DFT results

1. NaCoScCl$_{6}$ (sodium cobalt scandium chloride) (P$\bar{3}$1c, No. 163): r2SCAN+U shifted to the HSE06 gap refractive index at 589 nm (across c) 1.83, refractive index at 589 nm (along c) 1.79
2. Mn3FeCr8O16 (Cm): r2SCAN+U shear modulus 70.8 GPa, Young's modulus 189 GPa, Poisson ratio 0.33, density 4.94 g/cm³, hydrostatic bulk modulus 189 GPa, universal anisotropy index 0.51
3. VSbS4 (C2/m): r2SCAN+rVV10 nearest neighbours (V–S) 2.43 Å, nearest neighbours (Sb–S) 2.52 Å
4. SrCuInTe$_{3}$ (strontium copper indium telluride) (P2$_{1}$/m, No. 11): r2SCAN+SOC valence spin splitting 0.00 meV, valence spin splitting coefficient α 0.00 eV Å, conduction spin splitting 0.00 meV, conduction spin splitting coefficient α 0.00 eV Å
5. Ca$_{2}$Sb$_{2}$O$_{5}$ (Pnma, No. 62): r2SCAN meta-GGA hole mass (along c) 0.24 m_e, hole mass (along b) 1.4 m_e, hole mass (along a) 25 m_e
6. Ba-Zn-Bi compound Ba$_{3}$Zn$_{2}$Bi$_{4}$ (C2/m, No. 12): r2SCAN+rVV10 interband ε2 (3 eV) 14, interband ε2 (5 eV) 6.9
7. C$_{14}$H$_{16}$N$_{6}$O$_{4}$ (P2$_{1}$, No. 4): HSE06 hybrid DFT theoretical band gap 4.81 eV
8. RbSbB$_{2}$O$_{6}$ (Pmn2$_{1}$, No. 31): r2SCAN meta-GGA electrons per atom (filled shells, Rb 4p) 6.0, band centre from the valence band top (filled shells, Rb 4p) -8.53 eV, electrons per atom (filled shells, Sb 5s) 0.6, band centre from the valence band top (filled shells, Sb 5s) -9.12 eV, electrons per atom (filled shells, Sb 5p) 1.1, band centre from the valence band top (filled shells, Sb 5p) -5.66 eV
9. La$_{2}$Cu$_{4}$AuGe$_{3}$ (lanthanum copper gold germanide) (P$\bar{4}$m2, No. 115): r2SCAN meta-GGA resistivity times mean free path along worst axis 28.1 ×10⁻¹⁶ Ω m²
10. Zr8Co2Zn (C2/m): r2SCAN meta-GGA quadrupole coupling size (Zn) 4.13 MHz, highest NQR line (Zn) 1.22 MHz
11. LiSbOS (Pca21): r2SCAN+rVV10 hole density of states mass 1.7 m_e, effective density of valence states at 300 K 5.4e+19 per cm³, distance to the next valence band 0.00 eV
12. Mg3ZnGa3 (C2/m): r2SCAN meta-GGA volume 18.9 Å³ per atom